## gas-phase dissociation Ru(EtCp)Me → RuMe + EtCp
r2SCAN-D4//ωB97X-D3(BJ) results
remark: not checked against measurements
dissociation energy at 0 K: 3.80 eV